First-principles data

MgCr5S8 (I-4m2)
functional: r2SCAN
mean on site force constant (Mg): 116 N/m
mean on site force constant (Cr): 175 N/m
mean on site force constant (S): 147 N/m

AgGeSiP3 (Cm)
functional: r2SCAN
mean on site force constant (Ag): 80 N/m
mean on site force constant (Ge): 200 N/m
mean on site force constant (Si): 220 N/m
mean on site force constant (P): 186 N/m

LiCl (P63mc)
functional: r2SCAN
mean on site force constant (Li): 45 N/m
mean on site force constant (Cl): 56 N/m

tetragonal ordered Cd0.5Zn0.5S (I-42d, no. 122)
functional: r2SCAN
mean on site force constant (Cd): 98 N/m
mean on site force constant (Zn): 105 N/m
mean on site force constant (S): 140 N/m

monoclinic CaCoTeO6 (C2, no. 5)
functional: r2SCAN+U
mean on site force constant (Ca): 105 N/m
mean on site force constant (Co): 550 N/m
mean on site force constant (Te): 719 N/m
mean on site force constant (O): 246 N/m

cubic Cd3BeTe4 (P-43m, no. 215)
functional: r2SCAN+rVV10
mean on site force constant (Cd): 80 N/m
mean on site force constant (Be): 79 N/m
mean on site force constant (Te): 112 N/m

orthorhombic LaScTe3 (Pnma, no. 62)
functional: r2SCAN+rVV10
mean on site force constant (La): 83 N/m
mean on site force constant (Sc): 99 N/m
mean on site force constant (Te): 83 N/m

cubic HfFeRhAl (F-43m, no. 216)
functional: r2SCAN
mean on site force constant (Hf): 249 N/m
mean on site force constant (Fe): 165 N/m
mean on site force constant (Rh): 214 N/m
mean on site force constant (Al): 138 N/m

rhombohedral Li2ZrTeO6 (R3, no. 146)
functional: r2SCAN
mean on site force constant (Li): 57 N/m
mean on site force constant (Zr): 352 N/m
mean on site force constant (Te): 747 N/m
mean on site force constant (O): 226 N/m

B2 NiAl (Pm-3m, no. 221)
functional: r2SCAN
mean on site force constant (Ni): 112 N/m
mean on site force constant (Al): 156 N/m

Li2SeO4·H2O (P21)
functional: r2SCAN
mean on site force constant (Li): 77 N/m
mean on site force constant (H): 278 N/m
mean on site force constant (Se): 992 N/m
mean on site force constant (O): 337 N/m

tetragonal CuFe2InSe4 (I-42m, no. 121)
functional: r2SCAN
mean on site force constant (Cu): 65 N/m
mean on site force constant (Fe): 106 N/m
mean on site force constant (In): 131 N/m
mean on site force constant (Se): 127 N/m

orthorhombic Rb2CuCl3 (Pnma, no. 62)
functional: r2SCAN+rVV10
mean on site force constant (Rb): 37 N/m
mean on site force constant (Cu): 41 N/m
mean on site force constant (Cl): 53 N/m

orthorhombic LiB(OH)4 (Pbca, no. 61)
functional: r2SCAN
mean on site force constant (Li): 81 N/m
mean on site force constant (H): 263 N/m
mean on site force constant (B): 542 N/m
mean on site force constant (O): 471 N/m

orthorhombic Y5Si4 (Pnma, no. 62)
functional: r2SCAN
mean on site force constant (Y): 105 N/m
mean on site force constant (Si): 104 N/m

cubic Y4FeGa12 (Im-3m, no. 229)
functional: r2SCAN
mean on site force constant (Y): 130 N/m
mean on site force constant (Fe): 136 N/m
mean on site force constant (Ga): 83 N/m